Zn₂SnGeO₆ in R3 / DFT (PBE) / CBM effective mass 0.18 m₀
BNbC₂ in P6₃mc / DFT (PBEsol) (remark: without LO-TO splitting) / highest phonon wavenumber at q = 0 (without LO–TO splitting) 846 cm-1
SnGe in Pm / GFN1-xTB (tight binding) / volume 28.3 Å³/atom
Na2MgZnAs2 in P-4m2 / DFT-LDA / E_f -0.54 eV atom⁻¹